Computed values

We ran revTPSS on GeO2 in Pnma and found that its calculated smallest direct gap is 3.439 eV. Experiment gives GeO2 (rutile, P42/mnm) a band gap of 4.6 eV.
When a neutral Pb vacancy in Pb2AlTaO6 in Fm-3m (30-atom cell, from the pure elements) is calculated with MACE-MPA-0 (machine-learned potential), the defect formation energy is 3.44 eV.
We ran r2SCAN meta-GGA on a Se atom occupying a P lattice site (Se_P) (next to 6 Ti) in ordered Hf0.25Ti0.75As0.5P0.5 in P3m1 (site fraction 1/8) and found that its substitution energy is 0.44 eV.
When a (101)-oriented surface of La3N6V2 in I4/mmm (t_film = 3.8 Å) is calculated with r2SCAN+SOC, the density of states within about 0.2 eV of the Fermi level is 0.536 states/eV per atom.
We ran DFT (PBEsol) on a neutral vacant Y site (Va_Y) (site 2 of 3) in Se5SiY5 in P-1 (33-site supercell) (remark: doubtful: it relaxed to a cell whose proportions differ from the given one's by over 8%) and found that its density of states within about 0.4 eV of the Fermi level is 0.163 states/eV per atom.
We ran HSE06 hybrid DFT on BaNiP2V in I-4m2 and found that its calculated band gap is 0.00 eV.
When a neutral Te-on-Pb antisite (site 2 of 3) in MgPb3Se2Te2 in R3m (32-atom cell) is calculated with r2SCAN meta-GGA, the mean outward shift of the defect site's first shell of neighbours is -0.006 Å and the largest shift of a host atom is 0.425 Å.
We ran HSE06 hybrid DFT on a Re atom occupying an Al lattice site (Re_Al) (site 2 of 3) in Al5W in P6_322 (with 2.5% rhenium) and found that its density of states within about 0.4 eV of the Fermi level is 0.169 states/eV per atom.
We ran r2SCAN+SOC on CaHg2 in P6/mmm and found that its density of states within about 0.4 eV of the Fermi level is 0.403 states/eV per atom.
When AlPtZn2 in P6_3/mmc is calculated with r2SCAN+SOC, the density of states within about 0.4 eV of the Fermi level is 0.215 states/eV per atom.
When a Nb atom occupying a Ti lattice site (Nb_Ti) in Ir2Sn3Ti3 in P-62m (site fraction 1/9) is calculated with rev-vdW-DF2 (remark: doubtful: it includes the strain energy of another functional's geometry), the substitution energy is 0.75 eV.
When AlInN6Sc4 in P3m1 is calculated with r2SCAN meta-GGA, the lattice constant a is 3.161 Å and the lattice constant c is 15.36 Å.